Simulation summary

compound	symmetry	case	theory	result
CdZn4Se4Te	R3m	+2% biaxial strain in the (0001) plane	HSE	strain component in the direction normal to (0001) -1.248 %
CaIrO$_{6}$Rh	P$\bar{3}$1m	-	GGA-PBEsol	near-Fermi-level density of states (DOS, window half-width ≈ 0.4 eV) 0.744 states/eV per atom; spin polarization near the Fermi level 6.95 %; maximum local spin moment 0.614 μB